First-principles data

According to HISS, In2VO5 (#63) has a maximum local spin moment of 0.854 Bohr magnetons.
At the r2SCAN+rVV10 level, the (010) surface plane of CrRh2 (#63) (13.7 Å film) shows a WF of 5.1 eV.
According to HSE06, RuPdZnGa (#216) has a computed band gap of 0.0 eV.
According to GGA-PBEsol, La3LuO6 (#8) has a ΔHf of -3.5 eV/atom.